DFT results

CsHf12Sb6P6Te3 (space group P31m) by r2SCAN+rVV10 → density 8.37 g cm⁻³, formation energy with respect to competing phases 67 meV per atom, cohesive energy (E_coh) 5.56 eV/atom, DOS(EF) 0.34 per eV per atom
NiTeO3 (space group R-3) by r2SCAN+U → density 5.12 g cm⁻³, formation energy with respect to competing phases 18 meV per atom
Fe4Ni5Pt3 (space group Cmm2) by r²SCAN → density 12.32 g cm⁻³, formation energy with respect to competing phases 56 meV per atom, cohesive energy (E_coh) 5.10 eV/atom, DOS(EF) 0.59 per eV per atom
Mg8Al16O31 (space group R3m) by r²SCAN → density 3.53 g cm⁻³, formation energy with respect to competing phases 30 meV per atom, cohesive energy (E_coh) 6.08 eV/atom
TlVO3 (space group P21/m) by r2SCAN+rVV10 → density 6.44 g cm⁻³, formation energy with respect to competing phases 13 meV per atom, cohesive energy (E_coh) 5.28 eV/atom [experiment: TlVO3 (Pbcm): density 6.09 g/cm³ (290 K)]
Na2Mg7 (space group P-3m1) by r2SCAN+rVV10 → density 1.63 g cm⁻³, formation energy with respect to competing phases 48 meV per atom, cohesive energy (E_coh) 1.62 eV/atom, DOS(EF) 0.43 per eV per atom
Mo2Pd (space group P-1), spin-restricted by r²SCAN → density 10.74 g cm⁻³, cohesive energy (E_coh) 5.11 eV/atom, DOS(EF) 0.654 per eV per atom
Ba3Au2Se2 (space group P-3m1) by r²SCAN → density 6.59 g cm⁻³, formation energy with respect to competing phases 138 meV per atom, cohesive energy (E_coh) 4.14 eV/atom
CsNbSe2 (space group P-6m2) by r2SCAN+rVV10 → density 6.37 g cm⁻³, cohesive energy (E_coh) 4.38 eV/atom
Ba3La2Sb3 (space group P63/mcm) by r²SCAN → density 5.70 g cm⁻³, formation energy with respect to competing phases 93 meV per atom, cohesive energy (E_coh) 3.84 eV/atom, DOS(EF) 0.23 per eV per atom
V2O5 (space group C2/m) by r2SCAN+U+rVV10 → density 3.91 g cm⁻³, formation energy with respect to competing phases 42 meV per atom [experiment: V2O5 (orthorhombic, Pmmn): density 3.35 g/cm³]
KBa3Sr4Ir4Ta4O24 (space group P-43m) by r²SCAN → density 8.62 g cm⁻³, formation energy with respect to competing phases 26 meV per atom, cohesive energy (E_coh) 6.16 eV/atom, DOS(EF) 0.34 per eV per atom
Ba6SrPdSn8O24 (space group Pmm2) by r2SCANh → density 6.98 g cm⁻³, formation energy with respect to competing phases 60 meV per atom
Hg3GeP2Se2 (space group P-4m2) by r²SCAN → density 7.19 g cm⁻³, formation energy with respect to competing phases 70 meV per atom, cohesive energy (E_coh) 2.21 eV/atom, DOS(EF) 0.11 per eV per atom
Sr15LaTa7TcO24N8 (space group P1) by r2SCANh → density 6.73 g cm⁻³, formation energy with respect to competing phases 56 meV per atom
GaCrMo2O8 (space group Immm) by r2SCAN+U → density 5.78 g cm⁻³
SrPbGaTaO6 (space group R3) by r²SCAN → density 8.60 g cm⁻³, formation energy with respect to competing phases 24 meV per atom, cohesive energy (E_coh) 5.83 eV/atom
SrLaMnAlO6 (space group P63/mmc) by r2SCAN+rVV10 → density 6.10 g cm⁻³, formation energy with respect to competing phases 24 meV per atom, cohesive energy (E_coh) 6.23 eV/atom
Th3ZrNi4Sn4 (space group P-43m) by r2SCAN+rVV10 → density 9.32 g cm⁻³, formation energy with respect to competing phases 50 meV per atom, cohesive energy (E_coh) 5.57 eV/atom
Rh4Al3Sn2 (space group I4/mmm) by r²SCAN → density 8.67 g cm⁻³, formation energy with respect to competing phases 111 meV per atom, cohesive energy (E_coh) 5.14 eV/atom, DOS(EF) 0.31 per eV per atom
Hf4SbN4Te (space group P2/m) by r²SCAN → density 10.35 g cm⁻³, formation energy with respect to competing phases 48 meV per atom, cohesive energy (E_coh) 6.48 eV/atom, DOS(EF) 0.11 per eV per atom
Ca2NiAu (space group Amm2) by r²SCAN → density 5.93 g cm⁻³, formation energy with respect to competing phases 74 meV per atom, cohesive energy (E_coh) 3.50 eV/atom, DOS(EF) 0.39 per eV per atom
LiLuO2 (space group I41/amd) by r²SCAN → density 7.51 g cm⁻³, formation energy with respect to competing phases 7 meV per atom, cohesive energy (E_coh) 6.07 eV/atom
K3Cu2Au11 (space group P21/m) by GGA-PBEsol → density 12.24 g cm⁻³, formation energy with respect to competing phases 47 meV per atom, DOS(EF) 0.24 per eV per atom